{"formula": "Zn2PbS3 (zinc lead sulfide)", "sg": "No. 164", "xc": "r²SCAN", "computed lowest direct band-gap energy E_dir [eV]": 1.368}
{"formula": "intermetallic TaPd3Rh5", "sg": "No. 44", "xc": "PBEsol", "average volume per atom [A^3/atom]": 14.2}
{"formula": "C6H8F4Hg2N2", "sg": "No. 2", "xc": "r2SCAN+D3(BJ)", "bulk modulus K [GPa]": 28}
{"formula": "SbO2IF8", "sg": "P21/c", "case": "at 2 GPa", "xc": "r2SCAN+D3(BJ)", "longest center-to-vertex distance in the F coordination polyhedron [Å]": 1.873, "volume change [%]": -8.664}
{"formula": "VInSrBaO6", "sg": "No. 216", "xc": "PBEsol", "formation energy from the elements [eV/atom]": -2.52}
{"formula": "intermetallic Mg6AgGa2", "sg": "No. 189", "xc": "MS1", "average volume per atom [A^3/atom]": 19.9}
{"formula": "SrPtGe2 (strontium platinum germanide)", "sg": "No. 166", "xc": "r2SCAN+rVV10", "formation energy from the elements [eV/atom]": -0.76}
{"formula": "CuBSi4N4", "sg": "No. 215", "xc": "PBEsol", "remark": "doubtful: the gap is so narrow that the bands may be inverted", "direction-averaged hole mass mh (harmonic mean) [m0]": 1.174}
{"formula": "LiAgIn2Se4", "sg": "I-4", "case": "+2% biaxial strain in the (100) plane", "xc": "r²SCAN", "average volume per atom [A^3/atom]": 27.5}
{"formula": "GaInNSb", "sg": "No. 47", "xc": "PBEsol", "remark": "without LO-TO splitting", "highest Γ-point phonon frequency [cm^-1]": 237}
{"formula": "cubic double perovskite strontium aluminum niobate", "case": "+3.6% uniaxial deformation along [111], cell otherwise fixed", "xc": "GLLB-SC", "me* [m0]": 1.25}
{"formula": "Ni3AgCu2Al2", "sg": "Pmmm", "case": "on the lattice of Pt3AgCu2Al2", "xc": "HSE06", "DOS near EF (about ±0.2 eV) [states/eV per atom]": 0.264, "shear modulus (VRH average) [GPa]": 40.41, "Hill-averaged Young's modulus [GPa]": 101.8, "Poisson's ratio (Hill)": 0.260, "polycrystalline longitudinal sound velocity [km/s]": 4.270, "vt (polycrystal) [km/s]": 2.432}